DFT results

| Formula | Space group | System | Functional | Remark | Result |
|---|---|---|---|---|---|
| hcp Mg | - | - | r2SCAN | - | ρ$_{0λ}$ along c 9.890 10⁻¹⁶ Ω m² |
| Mg$_{2}$Ni$_{3}$B | R$\bar{3}$m | in the Mg$_{2}$Ni$_{3}$P lattice | PBEsol | - | ρ$_{0λ}$ along c 8.441 10⁻¹⁶ Ω m² |
| IrO$_{2}$ | P4$_{2}$/mnm | -1.2% biaxial strain parallel to (001) | PBEsol | - | ρ$_{0λ}$ along c 14.77 10⁻¹⁶ Ω m²; total energy per atom referenced to zero strain 4.622 meV/atom; mean in-plane normal stress in the tension-positive convention -6.023 GPa |
| β-MoB$_{2}$ | R$\bar{3}$m | +1.5% biaxial strain parallel to (0001) | r2SCAN | - | ρ$_{0λ}$ along c 7.148 10⁻¹⁶ Ω m²; total energy per atom referenced to zero strain 7.884 meV/atom; mean in-plane normal stress in the tension-positive convention 8.841 GPa |
| PtCu | I41/amd | - | r2SCAN | - | ρ$_{0λ}$ along c 11.20 10⁻¹⁶ Ω m² |
| WSi$_{2}$C$_{3}$ | P3m1 | - | PBEsol | - | ρ$_{0λ}$ along c 51.18 10⁻¹⁶ Ω m² |
| ordered Hf$_{0.5}$Zr$_{0.5}$N | P$\bar{6}$m2 | - | r2SCAN | - | ρ$_{0λ}$ along c 6.881 10⁻¹⁶ Ω m² |
| NaAlSi | P4/nmm | +2% biaxial strain in the (001) plane, other dimensions held | PBEsol | doubtful | ρ$_{0λ}$ along c 1029 10⁻¹⁶ Ω m² |
| AlMo$_{3}$ | P4/mmm | - | PBEsol | - | ρ$_{0λ}$ along c 6.504 10⁻¹⁶ Ω m²; VRH Poisson's ratio 0.345; polycrystalline longitudinal sound velocity 6.165 km s⁻¹; isotropic aggregate V$_{S}$ 2.996 km s⁻¹; θ$_{D}$ from the mean sound velocity 405.0 K |
| L10 NiCu | P4/mmm | - | PBEsol | - | ρ$_{0λ}$ along c 8.609 10⁻¹⁶ Ω m² |
| VSb$_{2}$ | I4/mcm | - | PBEsol | - | ρ$_{0λ}$ along c 11.79 10⁻¹⁶ Ω m² |
| L12 TiPd$_{3}$ | - | +0.8% strain applied along the [001] axis | r2SCAN | - | ρ$_{0λ}$ along c 30.82 10⁻¹⁶ Ω m²; total energy per atom referenced to zero strain 0.485 meV/atom; applied uniaxial stress (σ > 0 for tension) 1.383 GPa |
| CaGaC | P4/nmm | - | PBEsol | - | ρ$_{0λ}$ along c 43.33 10⁻¹⁶ Ω m² |
| hcp Ba | P63/mmc | - | PBEsol | - | ρ$_{0λ}$ along c 27.39 10⁻¹⁶ Ω m²; total energy with respect to the body-centered cubic phase 12.62 meV/atom |
| Ti$_{2}$Cd | I4/mmm | - | r2SCAN | - | ρ$_{0λ}$ along c 31.45 10⁻¹⁶ Ω m² |
| AlB2-type ZrB2 | P6/mmm | - | r2SCAN | - | ρ$_{0λ}$ along c 24.48 10⁻¹⁶ Ω m² |
| Ti$_{2}$NbCN$_{2}$ | I4mm | - | r2SCAN+SOC | - | ρ$_{0λ}$ along c 16.31 10⁻¹⁶ Ω m² |
| Lu | P63/mmc | at 4 GPa | r2SCAN | - | ρ$_{0λ}$ along c 5.704 10⁻¹⁶ Ω m² |
| C15 ZrMo$_{2}$ | Fd$\bar{3}$m | -1.2% biaxial strain parallel to (001) | PBEsol | - | ρ$_{0λ}$ along c 10.97 10⁻¹⁶ Ω m²; total energy per atom referenced to zero strain 4.062 meV/atom; mean in-plane normal stress in the tension-positive convention -3.012 GPa |
| rutile RuO$_{2}$ | - | - | r2SCAN | - | ρ$_{0λ}$ along c 14.49 10⁻¹⁶ Ω m² |
| β-LiAl | - | -3% strain applied along the [111] axis | PBEsol | - | ρ$_{0λ}$ along c 53.74 10⁻¹⁶ Ω m²; total energy per atom referenced to zero strain 5.355 meV/atom; applied uniaxial stress (σ > 0 for tension) -4.052 GPa |
| hcp Sn | - | - | PBE+D3(BJ) | - | ρ$_{0λ}$ along c 6.664 10⁻¹⁶ Ω m²; energy relative to the β-Sn phase 16.36 meV/atom |
| Zr2CN | P4/mmm | 1 + 1 superlattice | BLYP | - | ρ$_{0λ}$ along c 11.22 10⁻¹⁶ Ω m² |
| AlB$_{2}$ | P6/mmm | - | AM05 | - | ρ$_{0λ}$ along c 6.773 10⁻¹⁶ Ω m² |
| NbSiAs | P4/nmm | at 6 GPa | PBEsol | - | ρ$_{0λ}$ along c 42.28 10⁻¹⁶ Ω m² |
| Sn$_{2}$CuIn | P$\bar{6}$m2 | - | PBEsol | - | ρ$_{0λ}$ along c 9.898 10⁻¹⁶ Ω m² |
| LaIrSi$_{3}$ | I4mm | - | r2SCAN | - | ρ$_{0λ}$ along c 18.19 10⁻¹⁶ Ω m² |
| W$_{3}$Ti$_{2}$ | I4/mmm | in the W$_{3}$Mo$_{2}$ lattice | PBEsol | - | ρ$_{0λ}$ along c 11.57 10⁻¹⁶ Ω m² |
| alpha-Ti | - | under an applied pressure of 3 GPa | r2SCAN | - | ρ$_{0λ}$ along c 10.26 10⁻¹⁶ Ω m² |
| Li$_{2}$F | P$\bar{3}$m1 | - | PBEsol | - | ρ$_{0λ}$ along c 214.8 10⁻¹⁶ Ω m² |
| hexagonal TiB$_{2}$ | - | under an applied pressure of 4.5 GPa | PBEsol | - | ρ$_{0λ}$ along c 27.90 10⁻¹⁶ Ω m² |
| Ag$_{2}$Cd | R$\bar{3}$m | in the Ag$_{2}$In lattice | PBEsol | - | ρ$_{0λ}$ along c 9.249 10⁻¹⁶ Ω m² |